Simulation summary

| crystal | case | functional | remark | ²⁵Mg isotropic hyperfine coupling constant [MHz] | axial component b of the ²⁵Mg hyperfine tensor (A_∥ = A_iso + 2b) [MHz] |
|---|---|---|---|---|---|
| magnesium oxide | Pd_Mg, charge -1, spin 1/2, about D4h symmetry, nucleus: Mg with 6 O at 1.99 to 2.12 Å, 4.23 Å from the atom with the most spin, mean of 4 alike | HSE06 | the isotropic part lacks core polarization | -3.03 | -0.30 |